Simulation summary

Task: estimate the rev-vdW-DF2//r2SCAN+rVV10 result for the reaction BH3(g) → BH2* + H* (dissociative adsorption) at the two atoms of one dimer (bare Si and bare Si) on otherwise Cl-terminated Si(001)-(2×1) (slab model with a 2.36 nm² lateral cell) (remark: r2SCAN+rVV10 missed its lab check on barriers; a higher saddle may lie on the way; the saddle covers only a later part of the step).
Answer: Ea from the start of the path 0.03 eV, transition state energy with respect to the isolated reactants -2.04 eV and reverse barrier 0.07 eV

Q: What does PBE0-D3(BJ)/SMD//B3LYP-D4 with no outer waters give for the aqueous conversion of [Bi(H2PO4)(OH)(H2O)4]⁺ (pentagonal pyramidal, singlet, ligand bound by 1 phosphoryl O, protonated at phosphoryl O ×2) to [Bi(H2PO4)(OH)(H2O)3]⁺ (square pyramidal, singlet, ligand bound by 1 phosphoryl O, protonated at phosphoryl O ×2) (balanced by liquid water; ligand, in any protonation state: phosphate) (remark: not checked against measurements)?
A: The standard ΔG at 25 °C is -2.9 kJ mol⁻¹.

Task: estimate the transition-state theory on r2SCAN+rVV10 result for the etch step *ReBr + *Br → ReBr2(g) (the Re is an adatom, and takes Br from the terrace) on (0001) surface of rhenium carrying 1.0 Br per nm² on the terrace (periodic surface cell, 1.05 nm² in area) (remark: not checked against measurements; a higher saddle may lie on the way; the products lie above the transition state).
Answer: log10 of the rate constant of the barrier-crossing step at 25 °C, with k in s⁻¹ -0.5, log10 of the rate constant of the barrier-crossing step at 250 °C, with k in s⁻¹ 5.2 and log10 of the rate constant of the barrier-crossing step at 600 °C, with k in s⁻¹ 8.2

Q: What does r2SCAN+rVV10//rev-vdW-DF2 give for Ru(acac)3 → Ru(acac)2 + acac (reactant and products adsorbed on Ru(101̄1)) (acac: acetylacetonate) (remark: the same calculation in rev-vdW-DF2 missed its lab check; close to its periodic image, so may depend on the cell's size)?
A: The activation energy (Ea) relative to the adsorbed reactant state is 0.67 eV.

Task: estimate the B2GP-PLYP-D3(BJ)//ωB97X-D3(BJ) result for the gas-phase dissociation MeCHO → CH2CHO + H (parent molecule: acetaldehyde) (remark: not checked against measurements).
Answer: bond dissociation energy (BDE) at 0 K 4.01 eV

Task: estimate the DD-RSH-CAM result for Pb replacing Ga (PbGa) in beta-Ga₂O₃ (space group C2/m) (Wyckoff position 4i, 6-fold coordinated by O, average bond length 2.00 Å) (remark: spin-orbit coupling matters here, and is left out; the host's gap may be too wide; this method missed its lab check).
Answer: (+/-) transition level above the valence band 4.55 eV and (+/-) transition level below the conduction band 1.19 eV

Task: estimate the DFT-LDA result for Pca2_1 Hf₀.₅Zr₀.₅O₂:La with 6.25% La on the cation sublattice and 1.56% compensating plus 1.56% uncompensated V_O on the O sublattice (cell and ions relaxed to zero stress, single Hf₁₅Zr₁₅La₂O₆₂ SQS cell) (remark: not checked against measurements).
Answer: calculated band-gap energy (counting any defect levels) 0.2 eV

Task: estimate the a collision-limit estimate on r2SCAN-D4//PBE0-D3(BJ) result for the gas-phase reaction GeCl(NMe2)3 → Ge(NMe2)3 + Cl (remark: not checked against measurements).
Answer: log10 of the upper limit to the high-pressure-limit rate constant (s⁻¹) at 200 °C -26.4, log10 of the upper limit to the high-pressure-limit rate constant (s⁻¹) at 300 °C -18.9 and log10 of the upper limit to the high-pressure-limit rate constant (s⁻¹) at 400 °C -13.6

Q: What does LC-ωPBE-D3(BJ)/SMD//B3LYP-D4 give for the Si-Si cleavage reaction between F⁻(aq) and the SiH₂(OH)-SiH₂OH cluster model of silicon (1 M etchant, 3 more waters treated explicitly, associative channel) (remark: this method missed its lab check; the change with temperature is unreliable)?
A: The base-10 logarithm of the per-bond Eyring rate in s⁻¹ at 80 °C and an etchant concentration of 1 mol L⁻¹ is -1.5.

Q: What does rev-vdW-DF2 give for Ru3 cluster on defective freestanding 1L-MoS₂, with 1 of every 16 top-face S atoms missing (most stable structure located, not reacted with the substrate) (remark: the same calculation in r2SCAN+rVV10 missed its lab check; each separated part has a vacancy of its own)?
A: The binding energy per atom relative to isolated adatoms (positive = bound) is -0.17 eV and the ΔE for detaching one adatom to infinite separation on the surface is -0.09 eV.

Q: What does r2SCAN+rVV10 give for Sc substituting for Ga paired with O substituting for N at the 180° domain wall on (101̄0) in wurtzite GaN (zigzag inversion domain boundary (IDB*), charge state q = +1, defect at fractional coordinates (0.333, 0.667, 0) and (0.333, 0.667, -0.5) of the non-polar parent cell, one defect per 99 Å² of wall, planar wall motion) (remark: not checked against measurements)?
A: The energy barrier for moving the defect-free domain wall over the same wall area is 3.439 eV.

Task: estimate the PBE0-D3(BJ) result for the gas-phase reaction SiMe3(OEt) + HF → SiMe3F + EtOH.
Answer: modulus of the imaginary harmonic frequency of the transition structure 322 cm^-1, F-H distance of the breaking bond at the TS 1.353 Å, Si-O distance of the breaking bond at the TS 1.863 Å, internuclear distance of the partially formed O-H bond in the activated complex 1.047 Å and internuclear distance of the partially formed Si-F bond in the activated complex 2.011 Å